First-principles data

| formula | space group | case | functional | result |
|---|---|---|---|---|
| Ni₃GaC | Pm-3m, No. 221 | - | HSE06 hybrid DFT | bulk modulus K 219 GPa |
| ZrTaSnSe₆ | Cm, No. 8 | - | optPBE-vdW | cell volume per atom 26.4 A^3/atom |
| TaVSi₆C₈ | Pm, No. 6 | under uniaxial strain of -3% in the [100] direction | DFT (PBEsol) | cell volume per atom 10.8 A^3/atom |
| Cu₂CdHfSe₂Te₂ | Fmm2, No. 42 | - | r2SCAN meta-GGA | electron effective mass 0.60 m_e |
| MnTiF6 | P-1 | - | HSE12s | largest on-site spin moment 4.472 μ_B |
| Ge₂SnC₂ | Ima2, No. 46 | - | TM | density of states within about 0.2 eV of the Fermi energy 0.375 states/eV per atom |
| MnIn₂ | P4/mmm, No. 123 | - | optPBE-vdW | frequency of the lowest Γ-point optical mode (negative values denote imaginary frequencies) 73.42 1/cm |
| Nb₂Cu | P6₃/mmc, No. 194 | pressurized to 20 GPa | r2SCAN meta-GGA | volumetric change -8.878 % |